DFT results

[r²SCAN on HSE06 geometries] Si-I, substitutional Pt impurity next to a substitutional S impurity, charge 0, spin 1, about C3v symmetry, nucleus: Si with 1 Pt at 2.32 Å and 3 Si at 2.34 to 2.36 Å, 2.32 Å from the atom with the most spin, mean of 3 alike (remark: the ground state is unsure; sensitive to the k-mesh; rough, as it's sensitive to the k-mesh; the isotropic part lacks core polarization): isotropic ²⁹Si hyperfine coupling a = -58.3 MHz, axial ²⁹Si hyperfine coupling b (A∥ = a + 2b) = -9.29 MHz
[r²SCAN on HSE06 geometries] 3C-SiC in F-43m, Si-on-C antisite, 3C polytype, charge +1, spin 1/2, about Cs symmetry, nucleus: Si with 4 Si at 2.16 to 2.24 Å, part of the defect and with the most spin (remark: the isotropic part lacks core polarization): isotropic ²⁹Si hyperfine coupling a = -24.2 MHz, axial ²⁹Si hyperfine coupling b (A∥ = a + 2b) = -36.8 MHz